Simulation summary

polar orthorhombic HfO2 [Pca21, orthorhombic], Sc(Hf)-C(O) pair, charge 0, spin 1/2, on the O site with 3 Hf at a mean 2.10 Å, about C1 symmetry, nucleus: Hf with 7 O at 2.03 to 2.25 Å, 4.64 Å from the atom with the most spin / r2SCAN on HSE06 geometries (remark: this charge is never the stable one; the electron may be partly the host's own; the isotropic part lacks core polarization) / ¹⁷⁷Hf Fermi contact hyperfine interaction 11.2 MHz / axial part (A∥ − A_iso)/2 of the ¹⁷⁷Hf hyperfine tensor 0.56 MHz